Calculated properties

trigonal Cs₃LiHg₂Cl₉ (space group P3̄m1, No. 164)
functional: r2SCAN+rVV10
NN Li–Cl separation: 2.54 angstrom
NN Hg–Cl separation: 2.56 angstrom
NN Cs–Cl separation: 3.63 angstrom

cubic VFe₄Pd (space group F4̄3m, No. 216)
functional: r2SCAN
ratio of absorption cross-section to particle volume for a small sphere suspended in water at wavelengths of 400 to 700 nm: 13 μm²/μm³
ratio of absorption cross-section to particle volume for a small sphere suspended in water at wavelengths of 700 to 1350 nm: 3.8 μm²/μm³